At the optB88-vdW level, the (101) surface of CaZn4Al2 [I4/mmm] (12.3 Å film) (remark: doubtful: it includes the strain energy of another functional's geometry) shows an E_surf of 0.80 J m⁻².

According to r2SCAN, a (10-10) thin film of Hf2Ni4ZnGa (about 10 Å thick, with Co for the outermost Ni) has a calculated VBM–CBM gap of 0.00 eV.

According to PBEsol+DMFT, a Ti2CrCN2(010) slab [Immm, No. 71] (8.3 Å film) has a calculated VBM–CBM gap of 0.00 eV.

At the PBEsol level, a EuFe2Si2(101) slab [I4/mmm, No. 139] (7.3 Å film) shows a vacuum work function of 4.55 eV.